| formula | symmetry | system | method | remark | result | expt. |
|---|---|---|---|---|---|---|
| Sn₃SiO₈ | #71 | - | MACE-MPA-0 (machine-learned potential) | without LO-TO splitting | highest phonon wavenumber at q = 0 (without LO–TO splitting) 772 cm⁻¹ | - |
| GaAlP2 | R3m | -1.5% biaxial strain in the (0001) plane | PBE | doubtful | total (electronic + ionic) dielectric constant 13.0 | - |
| CdI2 | - | sheet, +0.8% biaxial strain in its plane | MS2 | - | energy difference ΔE with respect to the unstrained lattice 0.653 meV/atom; average in-plane stress σ2D (+ tensile, − compressive) 0.282 N/m | - |
| Pb₃SnO | #221 | - | PBE | - | formation enthalpy -0.31 eV/atom | - |
| HfSnO₄ | #30 | - | PBEsol | - | calculated bandgap energy 2.69 eV | - |
| B2 WMo | #221 | CsCl-type input structure | PBEsol | - | lattice parameter a 3.141 Å; density 14.99 g/cm3; average nearest-neighbor distance ⟨dNN⟩ 2.721 Å; d_min(W–any atom) 2.721 Å | - |
| ilmenite-type LiAsO3 | R-3 | +0.8% biaxial strain in the (0001) plane | PBEsol | - | total (electronic + ionic) dielectric constant 10.8 | - |
| TaNS | #14 | - | SevenNet-0 (machine-learned potential) | - | volume 13.5 Å³ per atom | - |
| MgNb2S6 | P42/mnm | - | SevenNet-0 (machine-learned potential) | without LO-TO splitting | highest phonon wavenumber at q = 0 (without LO–TO splitting) 403 cm⁻¹ | - |
| Nb₄SSe₇ | #156 | - | PBE+D3(BJ) | doubtful | density of states within about 0.4 eV of the Fermi energy 0.708 states/eV per atom | - |
| Cd₆S₄SeTe | #156 | - | PET-MAD-S 1.6 (machine-learned potential) | - | K0 53 GPa | - |
| Zn₄SSeTe₂ | #8 | - | PBEsol | - | hole effective mass mh* harmonically averaged over directions 0.188 m0 | - |
| Al₂PAs | #156 | - | PBE | - | formation enthalpy -0.55 eV/atom | - |
| Nb2WTiO8 | Pm | +0.8% biaxial strain in the (001) plane | LDA | - | calculated bandgap energy 0.00 eV | - |
| Sn₂GeSeTe₂ | #164 | biaxially strained by -1.6% in the (0001) plane | PET-OMAD-S (machine-learned potential) | - | energy difference ΔE with respect to the unstrained lattice 2.333 meV/atom; mean in-plane normal stress in the tension-positive convention -0.886 GPa | - |
| Ti2CCl2 | P-3m1 | - | r²SCAN+rVV10 | without LO-TO splitting | highest phonon wavenumber at q = 0 (without LO–TO splitting) 613 cm⁻¹ | - |
| B32 lithium aluminide | - | - | PBE | - | density of states within about 0.2 eV of the Fermi energy 0.183 states/eV per atom; Fermi velocity averaged over the Fermi surface 5.420 10⁵ m/s | - |
| Sr₂HfZrO₆ | #123 | - | PBEsol | - | calculated bandgap energy 3.42 eV | - |
| CrFeZn₂ | #123 | - | PBEsol | not the ground state | total magnetic moment per atom 1.26 μB/atom | - |
| SnSiO₄ | #113 | - | MACE-MPA-0 (machine-learned potential) | - | GH 127.5 GPa; Hill-averaged Young's modulus 318.0 GPa; C11 278.2 GPa; C12 144.6 GPa; C13 148.4 GPa; C33 517.3 GPa | - |
| Pb₃HgMgTe₅ | #160 | uniaxial strain ε = +2.4% along [0001] | PBE | - | energy difference ΔE with respect to the unstrained lattice 2.272 meV/atom; σ (uniaxial, tension positive) 0.958 GPa | - |
| RbCuMnN2 | P-4m2 | - | LDA | - | total magnetic moment per atom 0.56 μB/atom | - |
| Mg2MnTa2O8 | C2/c | - | r2SCAN | - | largest atomic spin magnetic moment 4.540 μ_B | - |
| rock-salt hafnium nitride | - | biaxially strained by -0.5% in the (001) plane | PET-OMat-S (machine-learned potential) | without LO-TO splitting | highest phonon wavenumber at q = 0 (without LO–TO splitting) 487 cm⁻¹ | - |
| L10 PdHg | - | biaxially strained by +1.5% in the (001) plane | AM05 | - | density of states within about 0.2 eV of the Fermi energy 0.284 states/eV per atom; Fermi velocity averaged over the Fermi surface 9.388 10⁵ m/s; energy difference ΔE with respect to the unstrained lattice 3.064 meV/atom; mean in-plane normal stress in the tension-positive convention 1.845 GPa | - |
| WMoCo₆ | #187 | biaxially strained by +0.5% in the (0001) plane | PBEsol | - | density of states within about 0.2 eV of the Fermi energy 0.769 states/eV per atom; spin polarization around the Fermi energy -5.97 %; largest atomic spin magnetic moment 0.328 μ_B; energy difference ΔE with respect to the unstrained lattice 0.909 meV/atom; mean in-plane normal stress in the tension-positive convention 3.015 GPa | - |
| hexagonal cadmium telluride | #186 | uniaxial strain ∥ [1-100]: +1%, transverse dimensions constant | PBEsol | - | average nearest-neighbor distance ⟨dNN⟩ 2.810 Å; shortest Cd nearest-neighbour distance 2.809 Å; maximum first-shell bond length around cadmium 2.813 Å | - |
| Co₂ZrSi₂ | #139 | - | SevenNet-0 (machine-learned potential) | - | volume 13.6 Å³ per atom | - |
| hafnium silicate | #216 | - | GW (G0W0 from PBE) | - | calculated bandgap energy 6.99 eV | HfSiO4 (amorphous): band gap 6.0 eV |
| Ti₃Mn₃InP | #38 | - | PBEsol | - | density 6.973 g/cm3; average nearest-neighbor distance ⟨dNN⟩ 2.494 Å; lattice parameter a 4.307 Å; b lattice parameter 8.245 Å; cell length c 6.092 Å; mean P-site bond distance (CN = 12) 2.708 Å | - |
| BAl₇N₈ | #6 | - | LDA | - | calculated lowest direct band-gap energy E_dir 4.498 eV | - |
| In₂SeS | #187 | biaxially strained by +1.6% in the (0001) plane | PBE | - | calculated bandgap energy 0.26 eV | - |